DFT results

intermetallic ZrRhPtIn (I-4m2)
functional: r²SCAN
average interband ε₂ between 800 and 2500 nm: 29

intermetallic Ba2AgAu7 (P-4m2)
functional: r²SCAN
average interband ε₂ between 800 and 2500 nm: 32

CaYIr4Ge4 (P4/mmm)
functional: r²SCAN
average interband ε₂ between 800 and 2500 nm: 17

Zr3RuAl3Si2 (P-62m)
functional: r²SCAN
average interband ε₂ between 800 and 2500 nm: 31

Hf2ZrC2 (hafnium zirconium carbide) (R-3m)
functional: r²SCAN
average interband ε₂ between 800 and 2500 nm: 22

TiFeIr2 (P4/mmm)
functional: r²SCAN
average interband ε₂ between 800 and 2500 nm: 39

intermetallic Mg8RhIn2 (Immm)
functional: r²SCAN
average interband ε₂ between 800 and 2500 nm: 33

intermetallic Sc4Ni2IrCu (R-3m)
functional: r²SCAN
average interband ε₂ between 800 and 2500 nm: 31